| crystal | symmetry | functional | result |
|---|---|---|---|
| Cr2 O8 Pt1 | No. 12 | r2SCAN+rVV10 | CBM effective mass 1.20 m₀ |
| Al1 Cu1 Ti1 | No. 38 | r2SCAN | minimum Cu–Cu interatomic distance 2.39 Å; nearest-neighbour Cu–Al distance 2.42 Å; nearest-neighbour Ti–Cu distance 2.84 Å |
| C10H15N5O2 | P-1 | r2SCAN+rVV10 | mean Bader basin volume V_Bader of C 8.0 Å3; mean Bader basin volume V_Bader of H 6.2 Å3; mean Bader basin volume V_Bader of O 15.2 Å3; mean Bader basin volume V_Bader of N 13.0 Å3 |
| α-LiUO2(AsO4) | P-1 | r2SCAN | ΔEf -2.41 eV per atom |
| O12 Sr4 Ta3 V1 | No. 229 | HSE06 | calculated bandgap Eg for a single spin orientation 1.71 eV |
| NiCr3P6Te2O24 | P1 | r2SCAN+U | logarithmic volume derivative of the magnetic moment 0.05; bulk modulus of elasticity 57.1 GPa |
| Na2Mn2PaSe6 | C2/m | r2SCAN+rVV10 | magnetic moment per atom 0.82 μ_B/atom |
| Cs1 O8 Ta1 V2 | No. 11 | r2SCAN | valence-band separation Ev1 − Ev2 0.00 eV |